1. NiAl2GeO6 (Pna21), (010) surface: r2SCAN+U ionisation energy 7.07 eV
2. zinc-blende BeTe: HSE06 with spin-orbit coupling minimum direct gap minus fundamental gap from HSE06 with spin-orbit coupling 1.74 eV, HSE06 energy gap without minus with spin-orbit interaction 0.31 eV